Within EAM (force field), Co2AgCu2 [R-3m] is found to have a C44 of 36.23 GPa, a Poisson's ratio from the Hill-averaged bulk and shear moduli of 0.366, a longitudinal acoustic velocity (polycrystalline average) of 4.580 km s⁻¹, a transverse wave speed c_T in a polycrystalline solid of 2.104 km s⁻¹ and a Debye temperature from elastic constants of 301.5 K.
Within PET-MAD-S 1.6 (machine-learned potential), Cd3BeSe4 [R3m] is found to have a C44 of 16.61 GPa, a Poisson's ratio from the Hill-averaged bulk and shear moduli of 0.350, a longitudinal acoustic velocity (polycrystalline average) of 3.755 km s⁻¹, a transverse wave speed c_T in a polycrystalline solid of 1.803 km s⁻¹ and a Debye temperature from elastic constants of 204.2 K.
MgZrIn [P4/nmm] was studied in PET-MAD-S 1.6 (machine-learned potential), where its C44 equals 25.66 GPa, its Poisson's ratio from the Hill-averaged bulk and shear moduli equals 0.315, its longitudinal acoustic velocity (polycrystalline average) equals 3.881 km s⁻¹, its transverse wave speed c_T in a polycrystalline solid equals 2.018 km s⁻¹ and its Debye temperature from elastic constants equals 237.9 K.
Within PET-OMat-S (machine-learned potential), Ga2In5As2Sb5 [R3m] is found to have a C44 of 18.45 GPa, a Poisson's ratio from the Hill-averaged bulk and shear moduli of 0.282, a calculated Vickers hardness (empirical relation) of 3.122 GPa, a longitudinal acoustic velocity (polycrystalline average) of 3.573 km s⁻¹, a transverse wave speed c_T in a polycrystalline solid of 1.967 km s⁻¹ and a Debye temperature from elastic constants of 204.2 K.